adsorbate-free InP(110), reaction Ti(NMe2)4 → Ti(NMe2)3* + NMe2* (dissociative adsorption), 1.47 nm² surface cell
functional: r2SCAN+rVV10
remark: the saddle covers only a later part of the step; the saddle may be that of another motion
R(Ti-P) in the transition-state geometry, new bond: 2.57 angstrom
R(N-In) in the transition-state geometry, new bond: 2.13 angstrom
TS bond length of the Ti–N bond that is cleaved: 3.11 angstrom
lower bound on the imaginary mode frequency at the first-order saddle point: 43 cm-1